Computed values

formula & symmetry & system & method & conduction-band DOS effective mass from HSE06 [mₑ] \\
\hline
AsBe2P3Pb2 & C2, no. 5 & - & HSE06 with spin-orbit coupling where it matters, at 300 K & 0.52 \\
Ge8SeTe7 & R3m, no. 160 & - & HSE06 with spin-orbit coupling where it matters, at 300 K & 0.26 \\
Be2Sn2AsP3 & C2 & - & HSE06 with spin-orbit coupling where it matters, at 300 K & 0.81 \\
AlIn2P3 & Imm2, no. 44 & - & HSE06 with spin-orbit coupling where it matters, at 300 K & 0.23 \\
GaAlN2 & P3m1 & - & HSE06 with spin-orbit coupling where it matters, at 300 K & 0.26 \\
SrGa2As2O7 & Pnma & carriers: electrons & HSE06 with spin-orbit coupling where it matters, at 300 K & 2.47 \\
beta-O4SiSr2 & - & - & HSE06 with spin-orbit coupling where it matters, at 300 K & 0.43 \\
Ge3SeTe2 & P-3m1, no. 164 & - & HSE06 with spin-orbit coupling where it matters, at 300 K & 0.15 \\